Calculated properties

We ran isotropic Eliashberg theory in PBEsol on hafnium monophosphide (space group Fm-3m, #225) and found that its isotropic Migdal–Eliashberg critical temperature is 3.2 K.
When A15 Mo3Os (space group Pm-3n, #223) is calculated with PBEsol with the coupling to phonons, the Sommerfeld coefficient is 21.07 mJ/(mol K²).
We ran DFT (r2SCAN) on S3 Se3 Ta2 (space group Pm, #6) and found that its width of the photon-energy range with indefinite permittivity is 1.31 eV, its chroma is 12, its CIE L* is 68, its redness (a*) is -1, its b* color value (+ yellow, − blue) is 12 and its solar absorptance αs (flat surface) is 56 %.
When Cl10 K7 Na3 (space group Cmmm, #65) is calculated with DFT (PBEsol), the volume per atom is 28.2 Å3/atom.
When cristobalite-like boron orthophosphate is calculated with DFT (r2SCAN), the calculated electronic band gap is 8.26 eV.
We ran r2SCAN+rVV10, averaged at 300 K on BaCu2S2 (space group I4/mmm) and found that its direction-averaged hole mass is 1.41 m₀.
When rhenium(IV) oxide (space group C2/c, #15) is calculated with DFT (r2SCAN), the E_f is -1.44 eV/atom. In experiments on ReO2 (phase not stated), the formation enthalpy is -425 kJ/mol, or -1.47 eV/atom.
When rhombohedral sodium niobium oxide (space group R3c, #161) is calculated with a switching path (energies and Berry phases in r2SCAN+rVV10), the intrinsic ferroelectric switching field Esw is 3.6 MV/cm.